monoclinic ZrO2 of space group P21/c doped with La at a 3.12% cation-site fraction and H at a 1.56% anion-site fraction, stress-free, Zr31LaO63H SQS supercell, one configuration by r2SCAN+rVV10 → average Z*_Born(La) 4.21 e, average Z*_Born(Zr) 5.29 e, average Z*_Born(O) -2.66 e, average Z*_Born(H) -0.94 e